compound  case  method  remark  reaction energy (each species adsorbed separately) [eV]
*CHCHCHCHCHO → *CHCHCCHCHO + *H over Ru(0001)  -  rev-vdW-DF2  not checked against measurements  -0.32
elementary step CH3CH2OH* → CH2CH2OH* + H* on F-covered Mo(110) with 10.7 preadsorbed F atoms per nm²  slab cell with a surface area of 1.12 nm²  optB88-vdW//rev-vdW-DF2  not checked against measurements; the layer has a lower arrangement that the search missed  0.05